- Al3 Ir1 Ni2 Y3 [P31m]: HSEsol average DOS within approximately ±0.4 eV of the Fermi level 0.611 states/eV per atom
- Pd5 Sc1 Te1 [P4/mmm]: optB88-vdW average DOS within approximately ±0.4 eV of the Fermi level 0.438 states/eV per atom
- ordered ZrPtTeS0.5Se2.5 [Pm]: MS0 average DOS within approximately ±0.4 eV of the Fermi level 0.149 states/eV per atom
- Au5 Y1 [F-43m]: DFT-r2SCAN average DOS within approximately ±0.4 eV of the Fermi level 0.481 states/eV per atom
- beta-MoGe2 [I4/mmm], zinc-on-germanium substitution, 1 of 18 replaced: r²SCAN+rVV10 (remark: doubtful: the average over energy may be far from the value at the Fermi level itself, and can even change the other way) average DOS within approximately ±0.4 eV of the Fermi level 0.292 states/eV per atom
- Nb4 O12 Sr3 [Im-3], tungsten-on-niobium substitution, 1 of 8 replaced: optB88-vdW average DOS within approximately ±0.4 eV of the Fermi level 0.199 states/eV per atom
- Mg1 Ti1 Zn6 [P4/mmm]: DFT-PBEsol average DOS within approximately ±0.4 eV of the Fermi level 0.541 states/eV per atom
- Al3 Ge2 Pt1 Y3 [P-62m]: DFT-PBEsol average DOS within approximately ±0.4 eV of the Fermi level 0.396 states/eV per atom
- N1 Ni3 [P6322], zinc-on-nickel substitution, 1 of 18 replaced: DFT-PBEsol average DOS within approximately ±0.4 eV of the Fermi level 0.575 states/eV per atom
- TaW2MoP4 [P-6m2], Cl substituting for P (next to 3 Ta and 3 W), 1 in 16: HISS average DOS within approximately ±0.4 eV of the Fermi level 0.321 states/eV per atom
- Al3 Ti2 Zn1 [P2/m]: r²SCAN+D3(BJ)-ATM average DOS within approximately ±0.4 eV of the Fermi level 0.461 states/eV per atom
- Au2 Fe1 Pt3 [C2/m]: DFT-PBEsol average DOS within approximately ±0.4 eV of the Fermi level 0.783 states/eV per atom, spin polarization near the Fermi level -44.11 %, largest single-site spin moment (m_max) 3.102 Bohr magnetons, formation energy referenced to the C2/m phases of FePt5 and FeAu5 12.06 meV/atom
- C1 Hf1 S1 Zr1 [R3m], neutral hafnium vacancy defect, supercell size: 28 atoms: r²SCAN+SOC average DOS within approximately ±0.4 eV of the Fermi level 0.321 states/eV per atom
- Co1 Sc2 Si2 [C2/m], bismuth-on-silicon substitution (next to 1 Co, 7 Sc and 1 Si), dopant: Bi, 8.33%: DFT (LDA) average DOS within approximately ±0.4 eV of the Fermi level 0.698 states/eV per atom
- ordered ScFe2Si0.5Ge0.5C [Amm2]: PBEsol+SOC average DOS within approximately ±0.4 eV of the Fermi level 0.881 states/eV per atom
- Nb2AlC MAX phase [P63/mmc], Lu substituting for Nb, 1 in 16: r²SCAN+D3(BJ)+SOC average DOS within approximately ±0.4 eV of the Fermi level 0.338 states/eV per atom
- C1 N1 Si1 Ti3 [P-3m1], germanium-on-carbon substitution, 1 of 8 replaced: DFT-HSE06 average DOS within approximately ±0.4 eV of the Fermi level 0.291 states/eV per atom
- C1 Hf1 N3 Zr3 [Pm-3m]: DFT-HSE06 average DOS within approximately ±0.4 eV of the Fermi level 0.260 states/eV per atom
- Cd1 Pb1 Sn3 Te5 [Cm]: DFT-PBEsol average DOS within approximately ±0.4 eV of the Fermi level 0.197 states/eV per atom
- γ-MoC, hafnium-on-molybdenum substitution, 1 of 18 replaced: DFT-r2SCAN average DOS within approximately ±0.4 eV of the Fermi level 0.283 states/eV per atom
- Ir1 Si3 Th1 [I4mm], with -2% equibiaxial strain parallel to (001) in the ordered crystal's frame: DFT-r2SCAN average DOS within approximately ±0.4 eV of the Fermi level 0.348 states/eV per atom
- Hf5 Ir6 Mg1 [C2/m]: DFT-PBEsol average DOS within approximately ±0.4 eV of the Fermi level 0.565 states/eV per atom
- Ir3 La7 [P63mc], neutral lanthanum vacancy defect (site 3 of 3), supercell size: 40 atoms: DFT-PBEsol average DOS within approximately ±0.4 eV of the Fermi level 1.039 states/eV per atom
- N1 Ta1 Ti1 [P3m1], zirconium-on-titanium substitution, dopant: Zr, 11.1%: optPBE-vdW average DOS within approximately ±0.4 eV of the Fermi level 0.331 states/eV per atom
- K8 Na3 Tl13 [R-3m]: MS0 (remark: doubtful: the average over energy may be far from the value at the Fermi level itself, and can even change the other way) average DOS within approximately ±0.4 eV of the Fermi level 0.434 states/eV per atom
- N4 Ti1 V3 [Pm-3m]: SCAN average DOS within approximately ±0.4 eV of the Fermi level 0.738 states/eV per atom
- beta-MnO2, neutral oxygen vacancy defect, supercell size: 24 atoms: DFT-PBEsol average DOS within approximately ±0.4 eV of the Fermi level 0.333 states/eV per atom, spin polarization near the Fermi level -2.17 %, total spin moment per cell 0.166 Bohr magnetons, largest single-site spin moment (m_max) 2.599 Bohr magnetons
- Hf5 In2 Nb1 [C2/m]: HSEsol average DOS within approximately ±0.4 eV of the Fermi level 0.604 states/eV per atom
- 4Hc-TaSe2 [P63mc]: OFR2 average DOS within approximately ±0.4 eV of the Fermi level 0.666 states/eV per atom
- Cu1 P1 S1 [Pnma]: DFT (LDA) average DOS within approximately ±0.4 eV of the Fermi level 0.111 states/eV per atom
- MoMnGaC [P63mc], neutral Mo-on-Ga antisite, 32-atom cell: r²SCAN+rVV10 average DOS within approximately ±0.4 eV of the Fermi level 0.500 states/eV per atom, spin polarization near the Fermi level -3.86 %, total spin moment per cell 18.79 Bohr magnetons, largest single-site spin moment (m_max) 2.639 Bohr magnetons
- Cr2GaC MAX phase, tungsten-on-chromium substitution, 1 of 16 replaced: TM average DOS within approximately ±0.4 eV of the Fermi level 0.855 states/eV per atom